Calculated properties

When Al2 Ca6 Cd3 Mg1 (space group I4mm) is calculated with GGA-PBEsol, the density of electronic states g(E) within roughly 0.4 eV on either side of the Fermi level is 0.608 states/eV per atom, the shear modulus (VRH average) is 24.15 GPa, the Young's modulus (Voigt–Reuss–Hill average) is 59.07 GPa, the largest normal-mode wavenumber at the simulation cell's Brillouin-zone center is 221.2 cm^-1, the Ca₃Mg₂Al–Ca₃Cd₂Al mixing energy (P4/mmm endmembers as reference) is 0.895 meV atom⁻¹ and the ν (Hill average) is 0.223.
When As1 In5 N2 P1 Sb1 (space group Cm) is calculated with GGA-PBEsol, the density of electronic states g(E) within roughly 0.4 eV on either side of the Fermi level is 0.152 states/eV per atom, the largest normal-mode wavenumber at the simulation cell's Brillouin-zone center is 476.3 cm^-1 and the In₅N₂PAs₂–In₅N₂PSb₂ mixing energy (Imm2 endmembers as reference) is 1.239 meV atom⁻¹.
We ran GGA-PBEsol on Ag1 P1 S1 (space group Pnma) (-1.2% biaxial strain in the (001) plane) and found that its density of electronic states g(E) within roughly 0.4 eV on either side of the Fermi level is 0.066 states/eV per atom, its strain energy per atom is 1.551 meV atom⁻¹ and its average in-plane stress (σxx + σyy)/2 (tensile > 0) is -1.065 GPa.
We ran r²SCAN+SOC on Sr2Ca2Ru4SiGe3 (space group I4mm) (+1.6% biaxial strain in the (001) plane) and found that its density of electronic states g(E) within roughly 0.4 eV on either side of the Fermi level is 0.371 states/eV per atom, its strain energy per atom is 5.978 meV atom⁻¹ and its average in-plane stress (σxx + σyy)/2 (tensile > 0) is 2.624 GPa.
When Ge1 Sn3 Zr8 (space group P422) is calculated with r²SCAN, the density of electronic states g(E) within roughly 0.4 eV on either side of the Fermi level is 0.520 states/eV per atom.
We ran r²SCAN on La6 P1 Sb1 Se4 (space group C2/m) and found that its density of electronic states g(E) within roughly 0.4 eV on either side of the Fermi level is 0.487 states/eV per atom.
We ran PBEsol+SOC on Co2 Mg1 Ni2 Sc1 (space group Imm2) and found that its density of electronic states g(E) within roughly 0.4 eV on either side of the Fermi level is 1.081 states/eV per atom, its largest single-site spin moment (m_max) is 1.103 μ_B and its maximum magnitude of the site-projected orbital moment is 0.073 μ_B.
We ran DFT-LDA on Cd3 Cu2 Fe1 O6 (space group C2/m) and found that its density of electronic states g(E) within roughly 0.4 eV on either side of the Fermi level is 0.314 states/eV per atom, its degree of spin polarisation around EF is -54.96 % and its largest single-site spin moment (m_max) is 2.622 μ_B.